Compound & System & Functional & Result \\
\hline
NASICON-type AgTi2(PO4)3 & - & r²SCAN & rms atomic displacement of silver per Cartesian direction at 298 K 0.238 angstrom; rms atomic displacement of titanium per Cartesian direction at 298 K 0.070 angstrom; rms atomic displacement of phosphorus per Cartesian direction at 298 K 0.071 angstrom; rms atomic displacement of oxygen per Cartesian direction at 298 K 0.116 angstrom \\
mullite-type Bi2Ga4O9 & mobile electrons & r2SCAN + spin-orbit coupling & Seebeck coefficient (1e+18 cm⁻³ doping, 600 K) -564 μV/K; Seebeck coefficient (1e+19 cm⁻³ doping, 600 K) -367 μV/K; Seebeck coefficient (1e+20 cm⁻³ doping, 600 K) -185 μV/K; Seebeck coefficient (1e+21 cm⁻³ doping, 600 K) -64 μV/K \\